Calculated properties

Q: What does DFT (LDA) give for a neutral yttrium monovacancy (14-fold site) in Y5Ag2In [I4/mcm] (32-atom cell, μi = μi(pure element)) (remark: doubtful: it includes the strain energy of another functional's geometry)?
A: The E_form is 1.93 eV.